First-principles data

According to PBEsol, NaTl-type LiZn [Fd-3m] has a cell parameter a of 6.073 Å, a mass per unit volume of 4.290 g/cc, a ⟨d_NN⟩ of 2.630 Å and a minimum interatomic distance of 2.630 Å. Measurements on it find a = 6.222 Å (NaTl type (B32)). At the PBE level, PdNiGeSi [Pmn2_1, No. 31] shows a cell parameter a of 3.360 Å, a b-axis lattice constant of 5.711 Å, a lattice constant c of 6.032 Å, a mass per unit volume of 7.628 g/cc, a ⟨d_NN⟩ of 2.407 Å and a minimum interatomic distance of 2.358 Å. According to PBE, a lutetium-for-silver substitution in Heusler LiAg2In [Fm-3m, No. 225] (substituted fraction x = 1/16) has a cell parameter a of 6.698 Å, an average of the 8 shortest interatomic distances from the doping site of 3.080 Å and a relative change in mean atomic volume of 2.812 %. According to PBEsol, Bi substituting for Co in CoNi2S4 [Fddd] (1 in 4) has a cell parameter a of 9.450 Å, a b-axis lattice constant of 9.450 Å, a lattice constant c of 9.575 Å, an average of the 4 shortest interatomic distances from the doping site of 2.557 Å and a relative change in mean atomic volume of 8.348 %. At the PBE level, V2AlO4 [I4_1/amd, No. 141] shows a cell parameter a of 5.842 Å and a lattice constant c of 8.318 Å. At the PBEsol level, a nitrogen-for-oxygen substitution (3-fold site) in MnSO4 [Cmcm, No. 63] (4.17% N substitution) shows a cell parameter a of 5.278 Å, a b-axis lattice constant of 8.017 Å, a lattice constant c of 6.701 Å, an average distance from the dopant site to its nearest neighbor of 1.553 Å and a relative change in mean atomic volume of -1.883 %. At the PBEsol level, a gallium-for-silicon substitution (next to 2 C) in Si3C [P-4m2, No. 115] ((001)-oriented, in-plane biaxial strain of +1.2%, 1 of 24 sites doped) shows a cell parameter a of 3.454 Å, a lattice constant c of 5.011 Å, an average of the 2 shortest interatomic distances from the doping site of 2.102 Å and a relative change in mean atomic volume of 0.997 %. At the PBE level, a gallium-for-platinum substitution in MnP-type PtSi (substituted fraction x = 1/16) shows a cell parameter a of 5.677 Å, a b-axis lattice constant of 3.653 Å, a lattice constant c of 5.972 Å, an average of the 10 shortest interatomic distances from the doping site of 2.720 Å and a relative change in mean atomic volume of 0.769 %. According to PBE+D3(BJ), an antimony-for-selenium substitution (site 3 of 3) in Nb2Mo2S5Se3 [P3m1, No. 156] (11.1% Sb substitution) has a cell parameter a of 3.239 Å, a lattice constant c of 24.91 Å, an average of the 3 shortest interatomic distances from the doping site of 2.952 Å and a relative change in mean atomic volume of 0.167 %. At the r²SCAN level, Cu2NF [P-4m2, No. 115] shows a cell parameter a of 2.893 Å and a lattice constant c of 5.546 Å. At the PBE level, FeNiB2 [Amm2, No. 38] shows a cell parameter a of 2.996 Å, a b-axis lattice constant of 2.912 Å and a lattice constant c of 7.348 Å. According to r²SCAN, In substituting for Cd in CdO [F-43m] (1 in 16) has a cell parameter a of 5.093 Å, an average of the 4 shortest interatomic distances from the doping site of 2.086 Å and a relative change in mean atomic volume of -0.051 %. At the r²SCAN level, Si substituting for Ge in YRh2Ge2 [I4/mmm] (25% Si) shows a cell parameter a of 4.092 Å, a lattice constant c of 10.21 Å, an average of the 5 shortest interatomic distances from the doping site of 2.386 Å and a relative change in mean atomic volume of -1.708 %. At the PBE level, Ti substituting for Al in In2Ga3AlN6 [P3m1] (1 in 4) shows a cell parameter a of 3.333 Å, a lattice constant c of 16.34 Å, an average of the 4 shortest interatomic distances from the doping site of 1.990 Å and a relative change in mean atomic volume of 1.095 %. According to r²SCAN, Au2CuSn3 [P-6m2] has a cell parameter a of 4.291 Å, a lattice constant c of 16.19 Å, a mass per unit volume of 10.47 g/cc, a ⟨d_NN⟩ of 2.716 Å and an average bond length from Cu to its 8 closest atoms of 2.697 Å. According to PBE, HfZrCN [P3m1, No. 156] has a cell parameter a of 3.216 Å, a lattice constant c of 5.538 Å, a mass per unit volume of 9.903 g/cc, a ⟨d_NN⟩ of 2.303 Å and a minimum interatomic distance of 2.297 Å. At the PBEsol level, an antimony-for-bismuth substitution in NiAs-type NiBi [P6_3/mmc, No. 194] (25% Sb substitution) shows a cell parameter a of 4.051 Å, a lattice constant c of 5.170 Å, an average of the 6 shortest interatomic distances from the doping site of 2.642 Å and a relative change in mean atomic volume of -2.679 %. According to PBEsol, a germanium-for-silicon substitution (9-fold site) in BaMg4Si3 [P4/mmm, No. 123] (8.33% Ge substitution) has a cell parameter a of 4.582 Å, a lattice constant c of 8.541 Å, an average distance from the dopant site to its nearest neighbor of 2.467 Å and a relative change in mean atomic volume of 0.263 %. At the rev-vdW-DF2 level, an antimony-for-tellurium substitution in WSeTe [Pnnm, No. 58] (substituted fraction x = 1/8) shows a cell parameter a of 5.900 Å, a b-axis lattice constant of 13.74 Å, a lattice constant c of 3.401 Å, an average of the 3 shortest interatomic distances from the doping site of 2.782 Å and a relative change in mean atomic volume of -0.501 %. According to r²SCAN, a tin-for-antimony substitution (next to 2 Al and 2 Ga) in In2GaAl2Sb5 [Imm2, No. 44] (10% Sn substitution) has a cell parameter a of 4.451 Å, a b-axis lattice constant of 22.38 Å, a lattice constant c of 6.334 Å, an average of the 4 shortest interatomic distances from the doping site of 2.660 Å and a relative change in mean atomic volume of 0.011 %. At the PBE level, Zr2NbN3 [Immm, No. 71] shows a cell parameter a of 3.204 Å, a b-axis lattice constant of 4.532 Å, a lattice constant c of 9.644 Å, a mass per unit volume of 7.526 g/cc, a ⟨d_NN⟩ of 2.256 Å and a minimum interatomic distance of 2.245 Å. According to PBEsol, CaZrTa2O8 [C2, No. 5] has a cell parameter a of 6.818 Å, a b-axis lattice constant of 10.73 Å and a lattice constant c of 4.994 Å. At the rev-vdW-DF2 level, a chlorine-for-sulfur substitution (site 3 of 3) in Hf2ZrS3Se3 [P3m1, No. 156] (substituted fraction x = 1/12) shows a cell parameter a of 3.682 Å, a lattice constant c of 18.03 Å, an average of the 3 shortest interatomic distances from the doping site of 2.677 Å and a relative change in mean atomic volume of -0.122 %. According to LDA, an antimony-for-tin substitution in Sn2GeSiO8 [C2/m, No. 12] (substituted fraction x = 1/6) has a cell parameter a of 9.030 Å, a b-axis lattice constant of 6.015 Å, a lattice constant c of 4.537 Å, an average of the 6 shortest interatomic distances from the doping site of 2.021 Å and a relative change in mean atomic volume of 1.315 %. According to PBEsol, TiSnS4 [Imma, No. 74] has a cell parameter a of 6.855 Å, a b-axis lattice constant of 7.295 Å, a lattice constant c of 10.15 Å, a mass per unit volume of 3.858 g/cc, a ⟨d_NN⟩ of 2.455 Å and an average bond length from Ti to its 6 closest atoms of 2.435 Å. At the PBEsol level, an indium-for-cadmium substitution (site 1 of 5) in ordered CdS0.6Se0.4 [R3m, No. 160] (6.67% In substitution) shows a cell parameter a of 4.215 Å, a lattice constant c of 51.53 Å, an average of the 4 shortest interatomic distances from the doping site of 2.593 Å and a relative change in mean atomic volume of 1.150 %. According to PBEsol, a molybdenum-for-tin substitution in MgAg2SnS4 [I-4, No. 82] (substituted fraction x = 1/4) has a cell parameter a of 5.722 Å, a lattice constant c of 11.19 Å, an average of the 4 shortest interatomic distances from the doping site of 2.290 Å and a relative change in mean atomic volume of -1.305 %. According to rev-vdW-DF2, GeSb2Se2Te2 [R3m, No. 160] has a cell parameter a of 4.147 Å and a lattice constant c of 40.10 Å. At the PBEsol level, a selenium-for-tellurium substitution in altaite (PbTe) (substituted fraction x = 1/16) shows a cell parameter a of 6.426 Å, an average of the 6 shortest interatomic distances from the doping site of 3.128 Å and a relative change in mean atomic volume of -0.884 %. At the PBEsol level, Ti2NbN3 [I4/mmm] shows a cell parameter a of 3.024 Å and a lattice constant c of 12.78 Å. According to PBEsol, RuRh2Co2 [I4/mmm, No. 139] has a cell parameter a of 2.636 Å, a lattice constant c of 17.79 Å, a mass per unit volume of 11.41 g/cc, a ⟨d_NN⟩ of 2.530 Å and a minimum interatomic distance of 2.407 Å. At the r²SCAN level, Pd substituting for Ni in Mg2LaNi [Cmcm] (16.7% Pd) shows a cell parameter a of 4.241 Å, a b-axis lattice constant of 10.20 Å, a lattice constant c of 8.311 Å, an average of the 9 shortest interatomic distances from the doping site of 2.890 Å and a relative change in mean atomic volume of 1.145 %.